First-principles data

Task: estimate the DFT (r2SCAN) result for Ti2MoGa (#225).
Answer: formation energy per atom -0.39 eV/atom

Task: estimate the OFR2 result for scandium(III) telluride (#167).
Answer: formation energy per atom -1.31 eV/atom

Task: estimate the PET-OMAD-S (machine-learned potential) result for ZrTi2VN4 (R3m).
Answer: formation energy per atom -1.73 eV/atom

Task: estimate the hybrid DFT (HSE06) result for ScAl3O6 (P-6m2).
Answer: formation energy per atom -3.01 eV/atom